Simulation summary

Crystal & Symmetry & Functional & Cell parameter a [Å] & Unit cell dimension c [Å] & Calculated density [g/cm³] & Nearest-neighbor distance averaged over all atoms [Å] & Mean spacing of neighbouring layers [Å] \\
\hline
AlB$_2$N$_3$ & P6$_3$/mcm, hexagonal & r2SCAN+rVV10 & 4.673 & 6.967 & 2.284 & 1.513 & 3.484 \\